Formula	Space group	System	Functional	Remark	Result	experiment
AlCuNiTi	F$\bar{4}$3m, cubic	-	PBEsol	-	bulk elastic modulus 164 GPa	-
RhIrCaO$_6$	P312, trigonal	at the lattice parameters of BaIrRhO$_6$	HSE06	doubtful; without LO-TO splitting	highest-frequency Γ mode without LO–TO splitting 900 1/cm	-
Al$_2$In$_5$AsSb$_6$	R3m, rhombohedral	-	PET-OMAD-S (machine-learned potential)	-	bulk elastic modulus 46 GPa	-
Na3AuI2	I4/mmm	-	LDA	without LO-TO splitting	highest-frequency Γ mode without LO–TO splitting 175 1/cm	-
SnW	P6/mmm, hexagonal	at the lattice parameters of VSn	PBEsol	-	bulk resistivity at room temperature 15.4 uOhm cm	-
GeI$_2$	R$\bar{3}$m, rhombohedral	-	r²SCAN+rVV10	without LO-TO splitting	highest-frequency Γ mode without LO–TO splitting 173 1/cm	-
Al$_6$GaBN$_8$	F$\bar{4}$3m, cubic	at 4.5 GPa	HSE06	-	theoretical smallest valence-to-conduction band gap at the same k-point 4.506 eV	-
CuCo$_2$W	I4/mmm, tetragonal	at the lattice parameters of WRh$_2$Cu	r²SCAN+rVV10	-	density of states within about 0.2 eV of the Fermi energy 0.858 states/eV per atom; Fermi-surface average of v$_F$ 2.452 10⁵ m/s; spin polarisation near the Fermi level -26.49 %; maximum site-projected spin moment 1.564 μ_B	-
AlWCN	P3m1	-	PET-OMat-S (machine-learned potential)	-	shear modulus (VRH average) 58.86 GPa; Young's modulus E in the Hill approximation 161.4 GPa; C$_{11}$ 317.9 GPa; C$_{12}$ 179.0 GPa; C$_{13}$ 114.8 GPa; C$_{33}$ 424.4 GPa	-
Zr3Pt4P4	I-42m	-	PBEsol	-	average volume per atom 19.0 Å³ per atom	-
MgSiO$_3$	C2/m, monoclinic	-	PBEsol	-	E$_{form}$ -2.88 eV per atom	MgSiO3 (enstatite, Pbca): formation enthalpy = -1545.6 kJ/mol, or -3.2038 eV/atom (298 K, assessed for consistency with phase equilibria)
RuW2N3	R32	-	PBEsol	-	average volume per atom 10.0 Å³ per atom	-
ZrSn2Se4Te2	P3m1	-	LDA	-	density of states within about 0.2 eV of the Fermi energy 0.197 states/eV per atom	-
NbYO$_4$	I4$_1$/amd, tetragonal	applied [100]–[001] shear of +4.5%	PBEsol	-	static k value 13.1	-
CuHg2AlSe4	I-42m	-	optB88-vdW	doubtful: it includes the strain energy of another functional's geometry	E$_{form}$ -0.46 eV per atom	-
CaCdOSe	P63mc	-	r²SCAN+D4	-	theoretical bandgap 1.64 eV	-